DFT results

According to TM, orthorhombic TiGeSi (F222) has a ΔE_f of -0.65 eV/atom.
At the r2SCAN meta-GGA level, monoclinic CsAlTe2 (C2/c) shows a hole effective mass m_h* harmonically averaged over directions of 0.980 mₑ and a largest normal-mode wavenumber at the simulation cell's Brillouin-zone center of 358.6 cm⁻¹.
According to PET-OMAD-S (machine-learned potential), PdP2 (C2/c) has a bulk elastic modulus of 119 GPa.
At the PET-OMat-S (machine-learned potential) level, orthorhombic ScSn (Cmcm) shows a minimum optical phonon frequency ω_min at the Γ point (imaginary modes negative) of 63.26 cm⁻¹.